{"compound": "TiN(111) terminated by a full O overlayer where the next N plane would sit, with one H per three O", "system": "MoCl5 adsorbed on a full inhibitor layer of trimethoxy(propyl)silane (bound by Si(nPr)(OMe)3 + H* → SiC5H13O2* + CH4O; 1.8 per nm²), less one molecule per cell,, 1.62 nm² of surface per supercell", "method": "optB88-vdW//r2SCAN+rVV10", "remark": "not checked against measurements; the adsorbed precursor is ionized, so this holds only at about one per cell", "adsorption energy for molecular (undissociated) adsorption, negative if favorable [eV]": -2.24}
{"compound": "pristine RuAl(110)", "system": "Si atom (in C3H9OSi; bonded to O and 3 C) of reacted SiMe3(OMe) (split into C3H9OSi (on Al and Ru) and CH3 (on Al and Ru)), adsorbed at an areal density of 1.00/nm²", "method": "r2SCAN ΔSCF on r2SCAN+rVV10 geometries", "remark": "not checked against measurements; other products may be lower", "core-level Si 2p3/2 binding-energy shift (relative to Si bonded to O and 3 C in gaseous SiMe3(OMe), after adding the adsorbate-free surface's work function) [eV]": -0.51, "initial-state part of the Si 2p3/2 shift (relative to Si bonded to O and 3 C in gaseous SiMe3(OMe), after adding the adsorbate-free surface's work function) [eV]": 1.32, "final-state (screening) part of the Si 2p3/2 shift (relative to Si bonded to O and 3 C in gaseous SiMe3(OMe), after adding the adsorbate-free surface's work function) [eV]": -1.83}
{"compound": "C1 Si1", "space_group": "#186", "system": "molybdenum on the silicon sublattice at the Si core of a basal 90° Shockley partial, 4H polytype, Burgers vector 1/3⟨1-100⟩, line along ⟨11-20⟩, glide plane (0001), core structure: glide set, with the double-period reconstruction, one defect per 12.3 Å of line", "method": "HSE06 on r2SCAN geometries", "remark": "not checked against measurements", "most stable charge state at the dislocation core with the Fermi level at mid-gap [e]": 0.00, "most stable charge state in the bulk with the Fermi level at mid-gap [e]": 0.00, "ε(+1/0) − E_VBM,bulk at the core [eV]": 1.30, "ε(0/-1) − E_VBM,bulk at the core [eV]": 2.62, "Fermi level above the bulk VBM at which the defect in the bulk changes between charge states +2 and +1 [eV]": 0.54, "Fermi level above the bulk VBM at which the defect in the bulk changes between charge states +1 and 0 [eV]": 1.19}
{"compound": "Ge1 Si3", "space_group": "#115", "system": "substitutional Mo on the Si site (Mo_Si), ordered alloy, Wyckoff 1c, site coordination 4 Si, d_avg = 2.36 Å, all Δμ = 0 vs. the pure elements", "method": "rev-vdW-DF2 with HSE06 band edges", "remark": "not checked against measurements", "defect formation energy with E_F halfway between the VBM and CBM [eV]": 3.07, "favored charge state for the Fermi level at the gap center [e]": 0.00}
{"compound": "zincite (ZnO)", "system": "Zn monovacancy (V_Zn), charge +1, spin 3/2, about C3v symmetry, nucleus: Zn with 4 O at 1.94 to 2.00 Å, 2.0 Å from the atom with the most spin, mean of 6 alike", "method": "DD-PBE0 on HSE06 geometries", "remark": "the isotropic part lacks core polarization", "⁶⁷Zn Fermi contact parameter a [MHz]": -6.30, "⁶⁷Zn anisotropic hyperfine constant b (A∥ = a + 2b) [MHz]": -0.63}
{"compound": "Si-I", "system": "N–N complex (N_i–N_i), charge 0, atom: Si with 4 Si at 2.31 to 2.36 Å, 3.3 Å from the defect", "method": "PBEsol ΔSCF on r2SCAN geometries", "remark": "such values missed their lab check; one k-point can split like atoms by about 0.3 eV; the frozen core may make Si's shifts 10 to 20% too large", "Si 2p core-level shift (CLS) referenced to the ideal bulk crystal [eV]": -0.21}
{"compound": "H3O⁺-promoted hydrolysis of the Si–O bond of the SiGe oxide model cluster SiF3-OGe(OH)3 in water", "system": "microsolvated by 3 extra waters, 1 mol/L etchant, associative route", "method": "ωB97M-V/C-PCM//B3LYP-D4", "remark": "this method missed its lab check; probably too high, as the hydronium must stay beside the bond", "TS4 Gibbs energy ΔG referenced to the separate reactants at 25 °C (Si–O bond rupture) [kJ/mol]": 80.0, "product-complex free energy at 25 °C, referenced to the free reactants [kJ/mol]": 70.8}
{"compound": "one Cs atom on free-standing graphene with a 21.8° tilt boundary of pentagons and heptagons", "method": "RPBE on r2SCAN+rVV10 geometries", "remark": "not checked against measurements; assumes that the spin changes freely", "out-of-plane migration barrier through the layer from the landing site [eV]": 15.15}
{"compound": "single N2 molecule in an interstitial position in amorphous InGaZnO4 cooled from the melt at 3 K/ps", "system": "adjacent to a void, where the charge 0 state is an N2 molecule with one N bound to In (2.54 Å) and one bound to no metal, Fermi energy at the conduction band edge, relative to gaseous N2", "method": "HSE06 (relaxed in HSE06)", "remark": "a learned potential made the glass; not checked against measurements; without dispersion; one site in one model", "charged-state formation energy (q = 0) [eV]": 1.51}
{"compound": "OH-terminated amorphous Al2O3 (7.2 OH nm⁻²)", "system": "full inhibitor layer of butylamine (bound by BuNH2 + OH* → C4H10N* + H2O), 3.6 molecules per nm² in a 1.11 nm² surface cell", "method": "r2SCAN+rVV10", "remark": "one patch of a glass that a learned potential made; some protons have moved; the full layer is unfavourable at 200 °C and 100 Pa; the slab has a lower form", "average N-Al distance in the surface bonds [Å]": 2.03, "mean Bader (QTAIM) charge of a molecule's largest adsorbed fragment [e]": -0.42, "Δμ_z of the cell relative to the uninhibited surface, with z along the outward normal and positive meaning positive end outward [e Å]": 0.73}
{"compound": "InP (F-43m) with C on 3.12% of the In sites (6.1×10²⁰ cm⁻³)", "system": "periodic array of neutral dopants, at the undoped r2SCAN+rVV10 lattice, site symmetry 3m, no spin-orbit coupling", "method": "TASK on r2SCAN geometries", "remark": "not checked against measurements; another form is close in energy, and other methods may prefer it", "total magnetic moment per dopant [Bohr magnetons]": 1, "C local moment [Bohr magnetons]": 0.36, "magnetic moment μ_NN on the neighbors of C [Bohr magnetons]": -0.01}
{"compound": "a-InGaO (In:Ga = 3:1)", "system": "O atom (bonded to 3 In; 3.86 Å from the defect) at interstitial H (charge -1; as a hydroxyl; nearest metals In at 2.7 Å, In at 2.7 Å, In at 2.7 Å, Ga at 2.8 Å and In at 3.2 Å)", "method": "DFT (r2SCAN)", "remark": "such values missed their lab check; a learned potential made the glass; metals trap two of the electrons, and in HSE06 such forms are almost never as stable as charge +1; includes a lasting rearrangement of the glass", "¹⁷O quadrupolar coupling constant C_Q [MHz]": 3.69, "EFG tensor asymmetry": 0.63}
{"compound": "pristine Pt(111)", "system": "reaction SiMe2(NMe2)2 → SiMe2(NMe2)* + NMe2* (SiMe2(NMe2)2 = bis(dimethylamino)dimethylsilane), 1.07 nm² of surface per supercell", "method": "RPBE//r2SCAN+rVV10", "remark": "not checked against measurements; its electronic state is in doubt", "ΔE, separated reactants → adsorbed products, annealed surface [eV]": 0.47}
{"compound": "the reaction Ta(cyclo[CCHCHCHCH])* → Ta* + cyclo[CCHCHCHCH]* on Al-terminated Al3Ta(110)", "method": "optB88-vdW//rev-vdW-DF2", "remark": "the same calculation in rev-vdW-DF2 missed its lab check; only an estimate, as no saddle converged", "activation energy from the adsorbed reactant [eV]": 2.44}
{"compound": "the reaction Mo(NH)Br2* → Mo(HBr)NBr* on Mo/N-terminated β-Mo2N(001)", "method": "r2SCAN+rVV10//rev-vdW-DF2", "remark": "the same calculation in rev-vdW-DF2 missed its lab check", "activation energy from the adsorbed reactant [eV]": 2.63}
{"compound": "OH-terminated α-cristobalite SiO2(101) bearing 4.9 single Si–OH groups per square nanometer", "system": "N atom (in a molecule with no bond to the surface; bonded to H and 2 Si; accepting an H bond from O) of intact adsorbed SiMe3(NHSiMe3), adsorbed at an areal density of 0.61/nm²", "method": "r2SCAN+rVV10", "bond length d(N-H) [Å]": 1.02, "shortest N-Si bond distance [Å]": 1.76, "maximum N–Si bond length [Å]": 1.77, "H···A contact length of the accepted hydrogen bond (D = O) [Å]": 1.76, "height above the topmost non-hydrogen atom of the adsorbate-free surface [Å]": 2.4}